Li3Ce2MnS6 (C2/m) by r2SCAN → net spin moment 0.50 Bohr magnetons per atom
Ca2AuZn (Amm2) by r2SCAN → average Bader charge of Ca 1.35 e, average Bader charge of Au -1.75 e, average Bader charge of Zn -0.95 e
Sc5ZrZn3 (P63/mcm) by r2SCAN → maximum spin moment within an atomic sphere 0.65 Bohr magnetons, ΔE (lowest non-altermagnetic order minus lowest altermagnetic order) -8.6 meV per magnetic atom
K9BiP4S16 (P21212) by r2SCAN+rVV10 → CBM effective mass 16.00 m_0